crystal	space group	case	method	remark	result
USb (uranium antimonide)	Pm-3m, No. 221	(110)-oriented surface, 10.4 Å film	PBEsol	-	density of states within about 0.2 eV of the Fermi level 2.830 states/eV per atom; spin polarisation near the Fermi level 84.70 %; largest spin moment on one atom 2.485 μB
MoIr	-	(110) slab, about 10 Å thick ({100} on the underlying cubic axes), with Cu for the outermost Ir	vdW-DF-cx	-	density of states within about 0.2 eV of the Fermi level 0.959 states/eV per atom
MgInSnBi(110) slab	P4mm, No. 99	14.6 Å film	r2SCAN	doubtful	density of states within about 0.2 eV of the Fermi level 0.402 states/eV per atom
AgCuAl3	I4mm	-	r2SCAN	-	density of states within about 0.2 eV of the Fermi level 0.321 states/eV per atom
La5Ir2Zn5(100) slab	C2/m, No. 12	17.2 Å film	PBEsol	-	density of states within about 0.2 eV of the Fermi level 0.873 states/eV per atom
Sr2MgPt2Sn3(010) slab	Cm, No. 8	4.4 Å film	r2SCAN	-	density of states within about 0.2 eV of the Fermi level 0.559 states/eV per atom
MgZrSn	-	(001) slab, about 8 Å thick (on the ordered crystal's own axes)	r2SCAN	-	density of states within about 0.2 eV of the Fermi level 0.673 states/eV per atom
TaNb2(001) slab	I4/mmm, No. 139	14.8 Å film	HSE06	-	density of states within about 0.2 eV of the Fermi level 0.843 states/eV per atom
Nb2WRuO8(010) slab	Cmmm, No. 65	6.9 Å film	vdW-DF3-opt2	-	density of states within about 0.2 eV of the Fermi level 0.483 states/eV per atom
ordered Hf0.5Ti0.5WO4(001) slab	Immm, No. 71	6.9 Å film	HSE06	-	density of states within about 0.2 eV of the Fermi level 0.116 states/eV per atom
hcp Ca	P63/mmc	(0001) surface, 19.2 Å film	r2SCAN	-	density of states within about 0.2 eV of the Fermi level 1.302 states/eV per atom
PdPtGe	P63mc, No. 186	-	r2SCAN	-	density of states within about 0.2 eV of the Fermi level 0.312 states/eV per atom